InTiTaO6 (space group Pna21) by r2SCAN -> ε_s 23.7
orthorhombic LuNiSi2P (space group #65) by r2SCAN -> ρ 6.95 g/cc, E_compound − E_competing phases 191 meV per atom, cohesive energy E_c 5.08 eV atom⁻¹, Fermi-level density of states 0.17 per eV per atom
orthorhombic Sr4NiAu (space group #26) by r²SCAN, from the optical spectrum -> plasma frequency ω_p of the free electrons 2.57 eV
cubic RuSeS (space group #198) by HSE06 -> bandgap calculated with the HSE06 hybrid functional 1.41 eV